Crystal; Symmetry; Method; Result
Cd2Hg2Se3Te; R3m; PET-OMat-S (machine-learned potential); compression modulus 40 GPa
Y3Ni3Mg2N2; R-3m; GGA-PBEsol; ΔHf -0.4 eV per atom